Q: What does rSCAN give for MnPt₂Ga (space group Fm3̄m, No. 225) (remark: doubtful: it includes the strain energy of another functional's geometry)?
A: The heat of formation is -0.65 eV atom⁻¹.

Q: What does DFT (PBEsol) give for LaPtBi₂ (space group P4/nmm, No. 129)?
A: The heat of formation is -0.71 eV atom⁻¹.

Task: estimate the DFT (PBEsol) result for FeSi₂ (space group Fmmm, No. 69).
Answer: heat of formation -0.42 eV atom⁻¹
Measurements on FeSi2 (β-lebeauite, Cmce) find a formation enthalpy of -19.4 kcal/mol (298 K).

Task: estimate the r2SCAN+rVV10 result for GaBNAs (space group P-6m2).
Answer: heat of formation 0.05 eV atom⁻¹

Task: estimate the BEEF-vdW result for Pt3ZrS5Te3 (space group P3m1).
Answer: heat of formation -0.52 eV atom⁻¹

Q: What does SevenNet-l3i5 (machine-learned potential) give for KAgF₂ (space group R3̄m, No. 166)?
A: The heat of formation is -1.90 eV atom⁻¹.

Q: What does PET-MAD-S 1.6 (machine-learned potential) give for In2GaAlS4 (space group I-4)?
A: The heat of formation is -0.77 eV atom⁻¹.

Task: estimate the r2SCAN+rVV10 result for Na₂TlInBr₄ (space group P2/m, No. 10) (remark: doubtful: it includes the strain energy of another functional's geometry).
Answer: heat of formation -1.44 eV atom⁻¹

Task: estimate the r2SCAN meta-GGA result for TiCu5Sb (space group P4/mmm).
Answer: heat of formation 0.13 eV atom⁻¹

Q: What does PET-OMat-S (machine-learned potential) give for CrAu₄ (space group I4/m, No. 87) (remark: not the ground state)?
A: The heat of formation is 0.00 eV atom⁻¹.

Task: estimate the rVV10 result for NbW₂S₄Te₂ (space group Cm, No. 8).
Answer: heat of formation -0.68 eV atom⁻¹

Task: estimate the r2SCAN meta-GGA result for MoVAl₆ (space group P4/mmm, No. 123).
Answer: heat of formation -0.32 eV atom⁻¹

Q: What does PET-OMat-S+D3(BJ) (machine-learned potential) give for Co4P4Se3S (space group R3)?
A: The heat of formation is -0.58 eV atom⁻¹.

Task: estimate the OFR2 result for AuPd₄In (space group P3m1, No. 156).
Answer: heat of formation -0.09 eV atom⁻¹

Q: What does DFT (PBEsol) give for Sr₂EuAl (space group P4mm, No. 99)?
A: The heat of formation is -0.09 eV atom⁻¹.

Q: What does r2SCAN meta-GGA give for Y₂PBi (space group P4/nmm, No. 129)?
A: The heat of formation is -1.11 eV atom⁻¹.